First-principles data

Within HSE06, PrAlH6(11-20) (R-3m, rhombohedral) (12.6 Å thick film) is found to have a net magnetic moment μ of 0.25 μB/atom.
Within HISS, Mg4MnSTe4 (I-4) is found to have a net magnetic moment μ of 0.50 μB/atom.
MnNi6Ga (P4/mmm) was studied in optPBE-vdW, where its net magnetic moment μ equals 0.64 μB/atom.
CrMnRuSb(1 1 0) (F-43m, cubic) (6.5 Å thick film) was studied in HSE06, where its net magnetic moment μ equals 2.01 μB/atom.
Within PBEsol, a (110) thin film of Co5Pt4 (film thickness ~11 Å, {100}-oriented with respect to the parent cubic axes, Cu in place of the outermost Co) is found to have a net magnetic moment μ of 0.99 μB/atom.
UNiSb2 (P4/nmm, tetragonal) was studied in r2SCAN, where its net magnetic moment μ equals 0.50 μB/atom.
YNiF5 (C2/c, monoclinic) was studied in r²SCAN+rVV10 (remark: not the ground state), where its net magnetic moment μ equals 0.29 μB/atom.
W4ReS9Te (Cm, monoclinic) was studied in mBEEF, where its net magnetic moment μ equals 0.06 μB/atom.